DFT results

Compound & Symmetry & Case & Method & Remark & Result & measured \\
\hline
Cd2As3I & C2/c & (001) surface, 15.6 Å film & revPBE & doubtful: it includes the strain energy of another functional's geometry & surface energy σ 0.43 J/m² & - \\
ordered Sc$_{0.875}$In$_{0.125}$N & No. 12 & neutral nitrogen-site vacancy (site 3 of 3), vs. pure elements, 32 atoms/cell & vdW-DF-cx & doubtful: it includes the strain energy of another functional's geometry & formation energy E$_{f}$ 3.47 eV & - \\
La$_{2}$O$_{2}$Bi$_{2}$SeS$_{3}$ & - & sheet & DFT (r2SCAN) & doubtful & CBM depth below vacuum 4.56 eV & - \\
Sb4Se3Te3 & C2/m & (010) surface, 8.3 Å film & DFT (PBEsol) & - & mean nearest-neighbour distance 2.682 Å; slab thickness d between the centres of the outermost atoms 8.062 Å; min. internuclear distance 2.566 Å & - \\
Cd$_{3}$S$_{2}$Se & No. 164 & sulfur-site bismuth, 25% Bi substitution & LAK & - & density of electronic states g(E) within roughly 0.4 eV on either side of the Fermi level 0.116 states/eV per atom & - \\
TaNbN2 & P-6 & neutral Ta vacancy (3-fold site), 36-atom cell & rev-vdW-DF2 & - & density of electronic states g(E) within roughly 0.4 eV on either side of the Fermi level 0.215 states/eV per atom & - \\
zinc-blende HgSe(110) surface & - & thickness t = 8.7 Å & DFT (LDA) & doubtful: it includes the strain energy of another functional's geometry & surface energy σ 0.30 J/m² & - \\
Ge$_{2}$BiSbTe$_{5}$ & No. 8 & - & PET-OMat-S (machine-learned potential) & doubtful: the cell and its end members may not have kept one structure & ΔH$_{mix}$ relative to Ge$_{2}$Sb$_{2}$Te$_{5}$ (Cm) and Ge$_{2}$Bi$_{2}$Te$_{5}$ (Cm) 1.035 meV atom⁻¹ & - \\
ordered Cd$_{0.25}$Mg$_{0.25}$Zn$_{0.5}$S$_{0.5}$Se$_{0.5}$ & No. 3 & - & PBE+D3(BJ) & doubtful: it includes the strain energy of another functional's geometry & ΔH$_{mix}$ relative to CdZn$_{3}$S$_{2}$Se$_{2}$ (Cmm2) and CdMg$_{3}$S$_{2}$Se$_{2}$ (Cmm2) 5.303 meV atom⁻¹ & - \\
MgSiN$_{2}$(11$\bar{2}$0) surface & No. 156 & thickness t = 6.2 Å & DFT (PBEsol) & - & surface energy σ 1.08 J/m² & - \\
C40 CrSi$_{2}$ & No. 180 & chromium-site niobium, on 1 of 9 sublattice sites & DFT (r2SCAN) & - & lattice parameter along the a axis 4.428 Å; lattice parameter c 6.340 Å; average distance from the dopant site to its 10 nearest neighbors 2.574 Å; per-atom volume change ΔV/V$_{0}$ 3.150 % & - \\
HfCoNiSi2 & I-4m2 & - & DFT (PBEsol) & - & volume 13.1 Å³/atom & - \\
15R-SiC & - & carbon-site nitrogen (site 1 of 5), on 1 of 20 sublattice sites & PBE+D4 & doubtful: it includes the strain energy of another functional's geometry & substitution energy E$_{sub}$ -0.39 eV & - \\
ordered Ga$_{0.2}$Al$_{0.8}$Sb(100) surface & No. 44 & thickness t = 8.7 Å & PBE+D3(BJ) & - & theoretical E$_{g}$ 0.80 eV & Ga0.2Al0.8Sb (alloy, F-43m): band gap = 1.49 eV (300 K, cast ingot, p-type 8.6e17 to 2.8e18 cm-3, optical) \\
ordered Hf$_{0.5}$Ti$_{0.5}$N & No. 123 & nitrogen-site arsenic (next to 4 Hf and 2 Ti), 5% As substitution & BLYP & - & density of electronic states g(E) within roughly 0.4 eV on either side of the Fermi level 0.426 states/eV per atom & - \\
Au$_{5}$Sn & No. 155 & tin-site cadmium, on 1 of 4 sublattice sites & PBE+D3(BJ) & doubtful & density of electronic states g(E) within roughly 0.4 eV on either side of the Fermi level 0.315 states/eV per atom & - \\